AlB₃N₃P (#160)
functional: LAK
remark: doubtful: it includes the strain energy of another functional's geometry
formation energy per atom: -0.7 eV/atom

YNbN2 (P63/mmc), +4.5% biaxial strain in the (0001) plane
functional: DFT (r2SCAN)
remark: without LO-TO splitting
maximum zone-center phonon frequency (no LO-TO splitting): 641 cm^-1